| compound | symmetry | case | method | remark | result |
|---|---|---|---|---|---|
| beta-silicon nitride | - | hydrogen interstitial defect paired with a silicon-on-nitrogen antisite, charge +1, spin 1/2, on the N site with 3 Si at a mean 1.74 Å, about Cs symmetry, nucleus: N with 3 Si at 1.68 to 1.73 Å, 3.12 Å from the atom with the most spin | PBEsol on HSE06 geometries | this charge is never the stable one | isotropic hyperfine parameter A$_{iso}$ of ¹⁴N 13.1 MHz; ¹⁴N anisotropic hyperfine constant b (A∥ = a + 2b) 2.06 MHz; quadrupolar coupling constant C$_{Q}$ for nitrogen-14 -1.85 MHz; Voronoi atomic spin population ρ 0.046 electrons |
| wurtzite GaN | P63mc | interstitial N, charge 0, spin 1/2, about Cs symmetry, nucleus: N with 1 N at 1.34 Å and 2 Ga at 1.89 Å, part of the defect, 1.34 Å from the atom with the most spin | r2SCAN on HSE06 geometries | in a test radical the isotropic part was over 25% off the all-electron value | isotropic hyperfine parameter A$_{iso}$ of ¹⁴N 11.3 MHz; ¹⁴N anisotropic hyperfine constant b (A∥ = a + 2b) 11.9 MHz |
| aluminum nitride | - | phosphorus-on-aluminum substitution, charge -3, spin 1/2, about C1 symmetry, nucleus: N with 3 Al at 1.79 to 1.80 Å, 2.65 Å from the atom with the most spin | hybrid DFT (HSE06) | this charge is never the stable one | isotropic hyperfine parameter A$_{iso}$ of ¹⁴N 33.7 MHz; ¹⁴N anisotropic hyperfine constant b (A∥ = a + 2b) 6.76 MHz; quadrupolar coupling constant C$_{Q}$ for nitrogen-14 0.19 MHz; asymmetry of the EFG tensor 0.39; Voronoi atomic spin population ρ 0.139 electrons; l = 0 projected spin population in the atom's PAW sphere 0.013 electrons |
| disilicon dinitride oxide | Cmc2$_{1}$ | hydrogen interstitial defect paired with an aluminum-on-silicon substitution, charge -1, spin 1/2, about C1 symmetry, nucleus: N with 2 Si at 1.68 Å and 1 Al at 1.84 Å, 2.46 Å from the atom with the most spin | hybrid DFT (HSE06) | this charge is never the stable one | isotropic hyperfine parameter A$_{iso}$ of ¹⁴N 8.84 MHz; ¹⁴N anisotropic hyperfine constant b (A∥ = a + 2b) 2.68 MHz; Voronoi atomic spin population ρ 0.045 electrons; l = 0 projected spin population in the atom's PAW sphere 0.004 electrons; PAW-sphere p spin population of the atom 0.031 electrons |